tetragonal GaHg2CuTe4 (I-4, No. 82), Cu-site Zn (Zn_Cu), 1 of 5 replaced
functional: SevenNet-l3i5 (machine-learned potential)
energy of substitution: -0.49 eV

monoclinic Zn4Cd3O7 (Cm, No. 8), Zn-site Cu (Cu_Zn) (site 3 of 4), 1 of 12 replaced
functional: HSE06
energy of substitution: 2.23 eV